{"compound": "HfSc2N", "space_group": "P3m1", "method": "DFT-r2SCAN", "volume [Å³/atom]": 17.4}